Cd4TeSe2S [I-42m], (001) face, half a plane of Cd termination above TeS, from the bulk band edges / r2SCAN+rVV10 / electron affinity: 4.46 eV
Mg2HgSe3 [Cc], (33-1) surface, ending in Mg2HgSe3 over Mg2HgSe3, from the bulk band edges / r2SCAN+rVV10 / electron affinity: 4.47 eV
Pb2CrF7 [P2_1/c], (10-2) face, F termination above F, F and F, from the bulk band edges / r2SCAN+U / electron affinity: 3.48 eV
Sr5CaO6 [C2/m], (10-1) face, Sr5CaO6 termination above Sr5CaO6, from the bulk band edges / r2SCAN / electron affinity: 0.19 eV
Ca3Fe4V6O24 [P-1], (010) surface, ending in O over FeO2, from the bulk band edges / r2SCAN+U / electron affinity: 4.55 eV
Rb2BiMoO4(PO4) [Ibca], (001) face, 2 O termination above Mo, from the bulk band edges / HSE06 / electron affinity: 2.23 eV
Na2GeTeO6 [P-31c], (11-24) face, NaO termination above GeTeO4, from the bulk band edges / HSE06 / electron affinity: 2.47 eV
strontium fluoroberyllate [P2_1/c], (010) face, SrF termination above F, from the bulk band edges / HSE06 / electron affinity: -1.00 eV
Mg3MoN4 [Pmn21], (010) surface, ending in Mg2N2 over MgMoN, from the bulk band edges / r2SCAN / electron affinity: 1.66 eV
RbSb2 [C2/m], (100) surface, ending in Rb over Sb, from the bulk band edges / r2SCAN+rVV10 / electron affinity: 2.04 eV
KSn2Br5 [I4/mcm], (001) face, half a plane of K termination above 2 Br, from the bulk band edges / HSE06 / electron affinity: 2.61 eV
Nowotny–Juza lithium zinc nitride, (110) face, LiZnN termination above LiZnN, from the bulk band edges / r2SCAN / electron affinity: 2.78 eV
C14H9CuNO5 [P2_1], (10-1) face, CuO2H2 termination above C2H, from the bulk band edges / r2SCAN+rVV10 / electron affinity: 4.04 eV
NiIrF6 [P-31c], (10-10) face, NiF4 termination above Ir2F4, from the bulk band edges / r2SCAN / electron affinity: 6.34 eV
RbBaTaS4 [Pnma], (100) face, S (out of BaS) termination above Ba, from the bulk band edges / HSE06 / electron affinity: 1.76 eV
rubidium chromate [Pnma], (001) face, Rb termination above 2 O, from the bulk band edges / r2SCAN / electron affinity: 2.21 eV